formula  functional  remark  shortest Al–Ta bond length between adsorbate and surface [Å]  shortest adsorbate-surface Al-Al bond length [Å]  shortest I–Al bond length between adsorbate and surface [Å]  intramolecular Al–F bond length of the adsorbed species [Å]  longest aluminum-iodine bond length in the adsorbate [Å]
AlFI3 adsorbed on Al-terminated Al3Ta(110)  rev-vdW-DF2  an adsorbate has partly split; some starts fell apart, so it may be short-lived  2.72  2.94  2.82  1.69  3.23